Formula; System; Functional; Remark; Result
bare Si(100), with buckled dimers (p(2×2)); "reaction Si2Cl6 → SiCl3* + SiCl3* (dissociative adsorption; SiCl3 = trichlorosilyl), 1.18 nm² cell"; r2SCAN+rVV10; -; zero-point correction to the reaction energy from the separated reactants to the product 0.04 eV
amorphous gallium zinc oxide with an atomic Ga:Zn ratio of 5:1; "Ga atom (bonded to 5 O; 3.94 Å from the defect) at an O vacancy with one H 3.9 Å away (charge -1; as H on metal; the missing O was bonded to 2 Ga and 2 Zn; the metals nearest to the vacant site are Ga at 1.4 Å, Ga at 1.7 Å, Ga at 2.1 Å, Ga at 3.0 Å and Ga at 3.6 Å)"; r2SCAN; "such values missed their lab check; a learned potential made the glass; metals trap two of the electrons; the sign means little, as η is near 1"; "⁷¹Ga NMR quadrupolar coupling parameter C_Q 13.8 MHz; electric-field-gradient (EFG) asymmetry η 0.92"